Computed values

DFT (r2SCAN) predicts that an O atom (bonded to 1 In and 2 Ga; 3.64 Å from the defect) at interstitial H (charge -1; as a hydroxyl; nearest metals In at 2.4 Å, In at 2.5 Å, Zn at 2.6 Å, Zn at 2.8 Å and Ga at 3.1 Å) in a-InGaZnO$_{4}$ (low density, 5.24 g/cc) (remark: such values missed their lab check; a learned potential made the glass; metals trap two of the electrons, and in HSE06 such forms are almost never as stable as charge +1; includes a lasting rearrangement of the glass) has a quadrupole coupling C_Q of ¹⁷O of 5.54 MHz and a field-gradient asymmetry η of 0.56.